First-principles data

* W2Li2O7 (space group P-1), for T = 600 K: r2SCAN median free path ℓ of the phonons that carry heat 22 nm, median phonon group velocity (heat-carrying modes) 2.3 km/s, thermal-conductivity-weighted median phonon lifetime 8.4 ps
* In2SrBa2As4 (space group C2/m), for T = 600 K: r2SCAN+rVV10 median free path ℓ of the phonons that carry heat 11 nm, median phonon group velocity (heat-carrying modes) 1.8 km/s, thermal-conductivity-weighted median phonon lifetime 5.5 ps